First-principles data

Crystal & Symmetry & Case & Theory & Defect formation energy [eV] \\
\hline
K2YBiS4 & P2/m & neutral Y-on-Bi antisite, 32-atom cell, from the pure elements & GGA-PBEsol & -4.4 \\
ZnN$_{2}$H$_{4}$Te & P2$_{1}$ & V$_\text{H}$ (q = 0) (site 4 of 4), 32 atoms per supercell, pure elements as reference & PET-OMat-S (machine-learned potential) & 1.8 \\